Simulation summary

According to rigid-ion Morse (force field), hexagonal BaTiO3 (P63/mmc) has a lowest Γ-point phonon frequency excluding acoustic modes (imaginary reported as negative) of 69.02 cm^-1.
At the SevenNet-l3i5 (machine-learned potential) level, BiSbN₂Cl₂ (Cmmm, #65) shows a lowest Γ-point phonon frequency excluding acoustic modes (imaginary reported as negative) of 39.22 cm^-1.
At the optB88-vdW level, graphite (C) (P6₃/mmc, #194) (biaxially strained by +1% in the (0001) plane) shows a lowest Γ-point phonon frequency excluding acoustic modes (imaginary reported as negative) of 63.12 cm^-1.
According to MACE-MPA-0 (machine-learned potential), PtAgCu₃ (R3m, #160) has a lowest Γ-point phonon frequency excluding acoustic modes (imaginary reported as negative) of 47.88 cm^-1.
At the DFT (PBE) level, Cs₂HF (R-3m, #166) (under uniaxial strain of +2.4% in the [0001] direction) shows a lowest Γ-point phonon frequency excluding acoustic modes (imaginary reported as negative) of 35.30 cm^-1.
According to MACE-MPA-0 (machine-learned potential), Ge₂GaSb₃Se₈ (C222, #21) has a lowest Γ-point phonon frequency excluding acoustic modes (imaginary reported as negative) of -76.22 cm^-1.
At the DFT-LDA level, Rb₂PdTe₂ (Immm, #71) shows a lowest Γ-point phonon frequency excluding acoustic modes (imaginary reported as negative) of 42.87 cm^-1.
According to DFT (PBE), AlIn5N6 (Cm) has a lowest Γ-point phonon frequency excluding acoustic modes (imaginary reported as negative) of 86.57 cm^-1.
At the DFT (PBEsol) level, HgZn₅Se₃Te₃ (P3m1, #156) shows a lowest Γ-point phonon frequency excluding acoustic modes (imaginary reported as negative) of 18.61 cm^-1.
According to revPBE, K₃P (P6₃/mmc, #194) has a lowest Γ-point phonon frequency excluding acoustic modes (imaginary reported as negative) of 59.22 cm^-1.
According to DFT (PBEsol), MgZn₂O₃ (P3m1, #156) has a lowest Γ-point phonon frequency excluding acoustic modes (imaginary reported as negative) of 61.55 cm^-1.
At the MACE-MPA-0 (machine-learned potential) level, Ge₂Si₃C₃Sn₂ (P3m1, #156) shows a lowest Γ-point phonon frequency excluding acoustic modes (imaginary reported as negative) of 38.58 cm^-1.